Calculated properties

With HSE06, we obtain for Al on Sn's site in rutile SnO2 (P42/mnm) (remark: not converged with the cell's size; the carriers may be the host's own; a charge may not be stable; the host's gap may be too narrow; not checked against measurements) a trap level Et − Ev (3+/0) of 0.67 eV and a trap depth Ec − Et (3+/0) of 2.19 eV.
Calculations on an O atom (bonded to 1 In and 2 Ga; 3.38 Å from the defect) at an O vacancy holding one H (charge +1; as H on metal; the missing O was bonded to 3 In; nearest metals In at 2.1 Å, In at 2.2 Å, In at 2.6 Å, Ga at 2.7 Å and Ga at 3.2 Å) in In-Ga-Zn oxide (amorphous, 2:1:3 metal atomic ratio) with LAK on r²SCAN geometries (remark: such values missed their lab check; a learned potential made the glass) yield a ¹⁷O quadrupolar coupling constant C_Q of 3.91 MHz.
Calculations on the aqueous cleavage of the B-O bond of [B(OH)3-OSiH3]⁻ (a cluster model of borosilicate glass) by HF (3 further explicit waters, etchant at 1 mol/L, dissociative path) with ωB97M-V/C-PCM//B3LYP-D4 (remark: this method missed its lab check) yield a ΔGRC relative to isolated reactants (T = 25 °C) of -4.2 kJ mol⁻¹, a relative free energy of transition state 1 from the separated reactants, B–O dissociation, 25 °C of 8.2 kJ mol⁻¹, a relative Gibbs free energy of the intermediate at 25 °C (bond broken and not replaced, separated reactants = 0) of -34.6 kJ mol⁻¹, a Gibbs energy at 25 °C of the second transition state, where the boron–fluorine bond forms, referenced to infinitely separated reactants of 3.3 kJ mol⁻¹ and a ΔG of the product complex vs. separated reactants (25 °C) of -20.7 kJ mol⁻¹.
With rev-vdW-DF2, we obtain for a bilayer of BiTeCl (Te-Bi-Cl from the bottom) on BiTeCl (Cl-Bi-Te from the bottom) sliding from AcB CbA to AcB AcB stacking (sites lettered from the bottom, anions in capitals) (remark: not checked against measurements) an in-plane lattice constant held at the single-layer value of 4.250 Å.
With harmonic transition-state theory on RPBE//rev-vdW-DF2, we obtain for the reaction Ir(EtCp)(cod)* + O* → Ir(cyclo[C(CHCH3)CHCHCHCH])(cod)* + OH* on Ir(211) (cod: 1,5-cyclooctadiene) (remark: an adsorbate's ring lies on the surface, and has nearly left its metal; a lower path, on which other bonds change too, may exist; the barrier may be far too high, as the path may not begin at the reactant's lowest pose) a log10(kf/s⁻¹) at 200 °C, per site at unit coverages of -2.4, a log10(kf/s⁻¹) at 300 °C, per site at unit coverages of 0.4, a log10(kf/s⁻¹) at 400 °C, per site at unit coverages of 2.4 and a log₁₀(k_−1/s⁻¹), reverse step, per site with θ = 1 for each reacting adsorbate, T = 300 °C of -10.3.
With HSE06, we obtain for an iridium atom occupying a titanium lattice site (IrTi) in tetragonal SrTiO3 (overall spin moment 2 μB when the defect charge is +1, 1 μB when it is 0) (remark: depends on the cell's size; may include a distortion of the host itself; such values missed their lab check) a Franck–Condon relaxation energy in charge state +1 after a vertical transition from charge state 0 of 0.87 eV, a Huang–Rhys factor for lattice relaxation after the charge-state change 0 → +1, evaluated in charge state +1 of 16, a ħω_eff, charge state q = +1, along the +1/0 configuration coordinate of 43 meV, a Franck–Condon relaxation energy in charge state 0 after a vertical transition from charge state +1 of 0.89 eV, a Huang–Rhys factor for lattice relaxation after the charge-state change +1 → 0, evaluated in charge state 0 of 16 and a ħω_eff, charge state q = 0, along the +1/0 configuration coordinate of 44 meV.
Calculations on an ordered monolayer of the thiol C7H8S (R-SH → RS* + ½ H2, R = benzyl) on pristine Ag(111) (1-molecule cell, 3.47 molecules/nm²) with r²SCAN+rVV10 on rev-vdW-DF2 geometries (remark: this kind of calculation missed its lab check; without the metal adatoms that real thiolates bind; such changes were mostly too negative) yield a Φ_coated − Φ_uncoated of -0.85 eV.
Calculations on an O atom (bonded to 4 Zn; 3.81 Å from the defect) at an O vacancy (charge 0; the missing O was bonded to 1 In and 3 Zn; nearest metals In at 1.7 Å, Zn at 1.8 Å, Zn at 2.1 Å, Zn at 2.5 Å and In at 3.3 Å) in amorphous indium-zinc oxide (1:3 In:Zn) with r²SCAN (remark: not checked against measurements; a learned potential made the glass; it may ionize in a larger cell; with the core hole its sign may differ) yield an initial-state O 1s core-level binding energy shift relative to the O average in the defect-free film of 0.26 eV and a defect-induced initial-state shift in the O 1s binding energy of the same atom of 0.08 eV.
Calculations on ZnSe:Al (F-43m, [Al] = 1.4×10²¹ cm⁻³, 6.25% of the Zn sublattice) (periodically doped with neutral impurities, r2SCAN cell parameters from before doping, excluding SOC) with r²SCAN (remark: not checked against measurements) yield a rigid-band Fermi level above the CBM of the pristine host at the same electron density of 1.350 eV and a rigid-band DOS at EF of the host at the same n-type carrier concentration of 6e+21 per eV per cm³.
Calculations on the oxidation of the Si-H bond of SiF3-H by H2O2 in aqueous HF (stepwise oxidation mechanism, with 3 additional explicit waters, etchant as a preformed complex at 1 M) with ωB97M-V/SMD//B3LYP-D4 (remark: this method missed its lab check) yield an electronic energy ΔE of the prereaction complex referenced to the free reactants of -21.1 kJ mol⁻¹, an electronic energy of the first transition state (Si–O bond formation with hydrogen transfer) with respect to the isolated reactants of -9.9 kJ mol⁻¹, an electronic energy of the intermediate adduct with respect to the isolated reactants of -26.5 kJ mol⁻¹, a TS2 electronic energy relative to the reactant asymptote, concerted H-O formation with Si-H and O-O cleavage of 35.4 kJ mol⁻¹ and an electronic energy change from the isolated reactants to the product complex of -543.6 kJ mol⁻¹.
With RPBE on r²SCAN+rVV10 geometries, we obtain for a shorted capacitor of polar (Pca21) Hf0.5Zr0.5O2 (001) between V(111) electrodes (8 cation planes thick, ordered alloy, bcc V strained to fit the film, abrupt single-domain model, polarization counted from cubic fluorite) (remark: not checked against measurements; an electrode reconstructed) an out-of-plane electric field E_film (negative if opposed to the polarization P) of 1.2 MV/cm.
Calculations on a Ga atom (bonded to 5 O; 3.82 Å from the defect) at interstitial H (charge +1; as a hydroxyl; nearest metals Ga at 2.5 Å, Ga at 2.7 Å, Ga at 2.7 Å, In at 2.7 Å and Ga at 3.3 Å) in amorphous indium-gallium oxide (1:2 In:Ga) with r²SCAN (remark: not checked against measurements; a learned potential made the glass; without the cell's charged background, about 0.2 eV higher per unit of positive charge; with the core hole its sign may differ) yield an initial-state Ga 1s core-level binding energy shift relative to the Ga average in the defect-free film of -0.38 eV and a defect-induced initial-state shift in the Ga 1s binding energy of the same atom of 0.06 eV.
With PBE0-D3(BJ)/SMD//B3LYP-D4, we obtain for the oxidation of the Ge–Si bond in the SiGe cluster model Ge(OH)F2-SiH3 by H2O2 in aqueous solution (3 addl. explicit H2O, 1 M etchant, alt. path (not lowest found), stepwise oxidation) (remark: this method missed its lab check; rough, as a constrained structure stands in for a saddle; ωB97M-V's barriers for Ge and SiGe are far above those from measured etch rates) a Gibbs free energy barrier at 25 °C (largest rise from the reactants or any preceding minimum) of 66.3 kJ mol⁻¹.
With harmonic transition-state theory on rev-vdW-DF2, we obtain for Al(CH3)2Cl* → Al(CH3)2* + Cl*, Al/Cu-terminated θ-CuAl2(101) (remark: this method missed its lab check on barriers) a log10 k_fwd (s⁻¹) at 200 °C of 12.7, a log10 k_fwd (s⁻¹) at 300 °C of 12.8, a log10 k_fwd (s⁻¹) at 400 °C of 12.9, a log₁₀(k_−1/s⁻¹), reverse step, per site with θ = 1 for each reacting adsorbate, T = 300 °C of 12.9 and a log10 of the reactive sticking coefficient at 300 °C of 0.0.
With r²SCAN on r²SCAN+rVV10 geometries, we obtain for reacted H2Se (split into Se (on Co) and 2 × H (on Co)) on pristine Co(0001) (surface coverage 1.19 nm⁻²) (remark: other products may be lower) a WF after adsorption of 5.06 eV.
Calculations on initially bare rutile GeO2(110), after replacing 2.8 O per nm² by S (1.07 nm² cell) with r²SCAN+rVV10 (remark: sensitive to the slab's thickness) yield a ΔE_vac vs. the unmodified surface (referenced to the potential deep in the slab) of -0.04 eV.